Calculated properties

When thermal ALD of ruthenium films on Ru(0001) from RuCl4, with CH3OH as the second reactant (doses: 10 Pa for 2 s then 100 Pa for 10 s, with 5 s purges) is calculated with a mean-field microkinetic model on RPBE//rev-vdW-DF2 (worse than guessing on published processes) (remark: this model missed its lab check; no growth of Ru; that may be false, as this functional puts deposition too far uphill), the net growth per cycle (GPC) of Ru at 100 °C is 0.00 atoms/nm², the net growth per cycle (GPC) of Ru at 200 °C is 0.00 atoms/nm², the net growth per cycle (GPC) of Ru at 300 °C is 0.00 atoms/nm² and the net growth per cycle (GPC) of Ru at 400 °C is 0.068 atoms/nm².